Within optB86b-vdW+U, CdMn3Se4 (P3m1, no. 156) (+2.4% biaxial strain in the (0001) plane, other dimensions held) is found to have a net magnetic moment of 1.88 μB per atom.
Au2PdIn (P4/mmm, no. 123) (-2% biaxial strain in the (001) plane) was studied in PET-MAD-S 1.6 (machine-learned potential), where its lowest optical phonon at the zone centre (negative if imaginary) equals 59.86 cm⁻¹.
Ti3VO8 (Cm) was studied in DFT-PBEsol, where its lattice constant a equals 12.09 Å, its lattice constant b equals 3.714 Å, its lattice constant c equals 6.503 Å, its density equals 3.837 g/cm³, its mean distance to the nearest neighbour equals 1.836 Å and its β of the conventional cell equals 107.1 °.
Within PET-OMAD-S (machine-learned potential), HfPtSi2 (Pmn21, no. 31) (-3.6% biaxial strain in the (001) plane) is found to have an energy relative to the unstrained cell of 34.99 meV/atom and a mean in-plane stress, positive in tension of -10.22 GPa.